Simulation summary

D1a WNi$_{4}$(101), 11.9 Å thick
functional: HISS
remark: doubtful: it includes the strain energy of another functional's geometry
surface energy: 3.1 J/m2

InGaSb2 (Pmn21), (010) surface, 18.0 Å film
functional: PET-MAD-S 1.6 (machine-learned potential)
surface energy: 0.5 J/m2

Ir$_{7}$Rh$_{2}$(0001) (P$\bar{3}$1m), 13.2 Å thick
functional: PET-MAD-S 1.6 (machine-learned potential)
surface energy: 2.5 J/m2

In$_{2}$Ga$_{2}$As$_{3}$Sb(010) (Cm), 10.6 Å thick
functional: GGA-PBEsol
surface energy: 0.5 J/m2

MnCoPtGa(110) (F$\bar{4}$3m), 8.4 Å thick
functional: HSE
remark: doubtful: it includes the strain energy of another functional's geometry
surface energy: 1.7 J/m2

La$_{3}$GeS$_{2}$(001) (Immm), 18.8 Å thick
functional: GGA-PBEsol
surface energy: 0.9 J/m2

TiMnRh$_{2}$(110) (P4/mmm), 6.5 Å thick
functional: GGA-PBEsol
surface energy: 2.1 J/m2

KAuSe(100) (Cmcm), 9.7 Å thick
functional: GGA-PBEsol
surface energy: 0.2 J/m2

MgCdZn$_{2}$Se$_{4}$(010) (Cm), 4.1 Å thick
functional: LDA
remark: doubtful: it includes the strain energy of another functional's geometry
surface energy: 0.4 J/m2

In$_{4}$GaAs$_{5}$(100) (I$\bar{4}$), 4.7 Å thick
functional: r2SCAN+SOC
remark: doubtful: it includes the strain energy of another functional's geometry
surface energy: 1.0 J/m2

Sr2Pt2Al3 (C2/m), (001) surface, 12.9 Å film
functional: LDA
remark: doubtful: it includes the strain energy of another functional's geometry
surface energy: 1.3 J/m2

LaV$_{6}$Sn$_{6}$(10$\bar{1}$1) (P6/mmm), 12.7 Å thick
functional: SevenNet-l3i5 (machine-learned potential)
surface energy: 1.2 J/m2